DFT results

InCoNb2S2 (Pm) was studied in PBE, where its average In-site bond length (7 nearest neighbors) equals 2.761 Å.